{"compound": "MnFeAl4", "space_group": "No. 123", "system": "(101) slab, 11.3 Å slab", "method": "WC", "remark": "doubtful: it includes the strain energy of another functional's geometry", "γ_surf [J/m^2]": 2.3}
{"compound": "La3Cu2Sn2", "space_group": "No. 71", "system": "(100) slab, 8.8 Å slab", "method": "PBEsol", "γ_surf [J/m^2]": 1.1}
{"compound": "SrNi2Si2N", "space_group": "No. 139", "system": "(100) slab, 9.5 Å slab", "method": "vdW-DF-cx", "remark": "doubtful: it includes the strain energy of another functional's geometry", "γ_surf [J/m^2]": 1.7}
{"compound": "V2RhPd2", "space_group": "No. 139", "system": "(101) slab, 8.0 Å slab", "method": "PBEsol", "γ_surf [J/m^2]": 2.7}
{"compound": "BiSO", "space_group": "No. 139", "system": "(100) slab, 7.8 Å slab", "method": "LDA", "remark": "doubtful: it includes the strain energy of another functional's geometry", "γ_surf [J/m^2]": 0.6}
{"compound": "RuPt2", "space_group": "I4/mmm", "system": "(001) surface, 5.8 Å film", "method": "rev-vdW-DF2", "remark": "doubtful: it includes the strain energy of another functional's geometry", "γ_surf [J/m^2]": 2.0}
{"compound": "MoRu4Al3", "space_group": "No. 139", "system": "(100) slab, 10.6 Å slab", "method": "r²SCAN+SOC", "remark": "doubtful: it includes the strain energy of another functional's geometry", "γ_surf [J/m^2]": 2.6}
{"compound": "ordered Hf0.25Zr0.5Ti0.25N", "space_group": "No. 156", "system": "(11-20) slab, 6.2 Å slab", "method": "r2SCAN", "γ_surf [J/m^2]": 2.5}
{"compound": "Ba2NiGe", "space_group": "No. 160", "system": "(11-20) slab, 4.3 Å slab", "method": "HSE06", "remark": "doubtful: it includes the strain energy of another functional's geometry", "γ_surf [J/m^2]": 0.5}
{"compound": "ordered Mg0.5Cd0.5Se0.75Te0.25", "space_group": "No. 160", "system": "(11-20) slab, 6.5 Å slab", "method": "PBEsol", "γ_surf [J/m^2]": 0.4}
{"compound": "Ta6Ru7", "space_group": "No. 166", "system": "(10-11) slab, 13.1 Å slab", "method": "WC", "remark": "doubtful: it includes the strain energy of another functional's geometry", "γ_surf [J/m^2]": 2.9}
{"compound": "VWAsP", "space_group": "No. 31", "system": "(100) slab, 9.8 Å slab", "method": "PET-OMAD-S (machine-learned potential)", "γ_surf [J/m^2]": 2.0}
{"compound": "FrSnAs", "space_group": "P63mc", "system": "(10-10) surface, 7.3 Å film", "method": "r2SCAN", "γ_surf [J/m^2]": 0.4}
{"compound": "LaYbO3", "space_group": "Pnma", "system": "(100) surface, 12.0 Å film", "method": "N12", "remark": "doubtful: it includes the strain energy of another functional's geometry", "γ_surf [J/m^2]": 1.0}
{"compound": "YS2", "space_group": "No. 12", "system": "(010) slab, 6.4 Å slab", "method": "r2SCAN", "γ_surf [J/m^2]": 0.8}
{"compound": "WCo2Pt", "space_group": "No. 119", "system": "(100) slab, 7.3 Å slab", "method": "r2SCAN", "γ_surf [J/m^2]": 2.9}
{"compound": "Fe3Sn", "space_group": "No. 221", "system": "(111) slab, 6.5 Å slab", "method": "PET-OMat-S (machine-learned potential)", "γ_surf [J/m^2]": 1.2}
{"compound": "RaI4", "space_group": "P-1", "system": "(100) surface, 5.8 Å film", "method": "r2SCAN", "remark": "doubtful: it includes the strain energy of another functional's geometry", "γ_surf [J/m^2]": 0.1}
{"compound": "YWB4", "space_group": "No. 55", "system": "(010) slab, 5.8 Å slab", "method": "PBEsol", "γ_surf [J/m^2]": 2.8}
{"compound": "GaAl4P4As", "space_group": "Cm", "system": "(010) surface, 5.8 Å film", "method": "TM", "remark": "doubtful: it includes the strain energy of another functional's geometry", "γ_surf [J/m^2]": 1.0}
{"compound": "Co5Ni2", "space_group": "No. 12", "system": "(001) slab, 5.4 Å slab", "method": "PET-OMat-S (machine-learned potential)", "γ_surf [J/m^2]": 2.6}
{"compound": "SrRh2", "space_group": "No. 194", "system": "(10-10) slab, 4.7 Å slab", "method": "HSE06", "remark": "doubtful: it includes the strain energy of another functional's geometry", "γ_surf [J/m^2]": 1.0}
{"compound": "In3AsS3", "space_group": "Cm", "system": "(010) surface, 6.1 Å film", "method": "HSE03", "remark": "doubtful: it includes the strain energy of another functional's geometry", "γ_surf [J/m^2]": 0.4}
{"compound": "Cr2ZnC", "space_group": "R-3m", "system": "(11-20) surface, 5.6 Å film", "method": "MACE-MPA-0 (machine-learned potential)", "γ_surf [J/m^2]": 2.3}
{"compound": "LiTaCoGa", "space_group": "No. 216", "system": "(110) slab, 8.3 Å slab", "method": "r²SCAN+rVV10", "γ_surf [J/m^2]": 2.4}
{"compound": "Co3Pd2Ni3", "space_group": "No. 160", "system": "(11-20) slab, 3.8 Å slab", "method": "r2SCAN", "γ_surf [J/m^2]": 2.1}
{"compound": "Zr2BTe", "space_group": "P63/mmc", "system": "(11-20) surface, 9.0 Å film", "method": "PET-MAD-S 1.6 (machine-learned potential)", "γ_surf [J/m^2]": 1.9}
{"compound": "HgZn2SSe2", "space_group": "No. 8", "system": "(010) slab, 8.0 Å slab", "method": "r2SCAN", "γ_surf [J/m^2]": 0.3}
{"compound": "ScTi2Zn6", "space_group": "No. 191", "system": "(10-10) slab, 6.4 Å slab", "method": "HSE06", "remark": "doubtful: it includes the strain energy of another functional's geometry", "γ_surf [J/m^2]": 1.7}
{"compound": "Ca4La2As3O2", "space_group": "No. 139", "system": "(101) slab, 13.3 Å slab", "method": "LDA", "remark": "doubtful: it includes the strain energy of another functional's geometry", "γ_surf [J/m^2]": 1.0}
{"compound": "CuSiAsS", "space_group": "No. 160", "system": "(11-20) slab, 5.6 Å slab", "method": "r2SCAN", "γ_surf [J/m^2]": 0.7}
{"compound": "perovskite NaCoF3", "system": "(100) slab, 11.2 Å slab", "method": "HISS", "remark": "not the ground state; doubtful: it includes the strain energy of another functional's geometry", "γ_surf [J/m^2]": 0.6}